First-principles data

MACE-MPA-0 (machine-learned potential) predicts that Ca2HfZrP4 (space group P2/m) has a polycrystalline shear modulus in the Voigt-Reuss-Hill approximation of 56.39 GPa, a Young's modulus E in the Hill approximation of 136.4 GPa, a Poisson's ratio (Voigt–Reuss–Hill average) of 0.210, a polycrystalline longitudinal elastic wave velocity vl of 5.744 km/s, a transverse elastic wave velocity in the polycrystal of 3.482 km/s and a θD from elastic constants of 414.3 K. PBEsol gives Hg₆S₂SeTe₃ (space group P3m1) a polycrystalline shear modulus in the Voigt-Reuss-Hill approximation of 13.61 GPa, a Young's modulus E in the Hill approximation of 37.23 GPa, a C11 of 69.13 GPa, a C12 of 36.52 GPa, a C13 of 33.01 GPa and a C33 of 78.79 GPa. PBEsol gives K₂CoO₂F (space group P3̄m1) a polycrystalline shear modulus in the Voigt-Reuss-Hill approximation of 58.87 GPa, a Young's modulus E in the Hill approximation of 148.1 GPa, a C11 of 186.0 GPa, a C12 of 59.05 GPa and a C13 of 56.02 GPa. PET-OMat-S (machine-learned potential) gives Zn₄Ag₃ (space group I4/mmm) a polycrystalline shear modulus in the Voigt-Reuss-Hill approximation of 22.32 GPa, a Young's modulus E in the Hill approximation of 61.36 GPa, a C11 of 115.9 GPa, a C12 of 59.11 GPa, a C13 of 76.91 GPa and a C33 of 82.79 GPa.